When CrMnFe2N (P4/mmm, no. 123) is calculated with r2SCAN meta-GGA, the Cr 3d partial density of states at the Fermi level per eV per Cr atom is 0.91, the Mn 3d partial density of states at the Fermi level per eV per Mn atom is 0.41, the Fe 3d partial density of states at the Fermi level per eV per Fe atom is 1.46 and the N 2p partial density of states at the Fermi level per eV per N atom is 0.081.

When Ce6PuO12 (R-3, no. 148) is calculated with r2SCAN+U, the ρλ product along the least favorable axis is 116 ×10⁻¹⁶ Ω m² and the spin polarisation of the current is 100 %.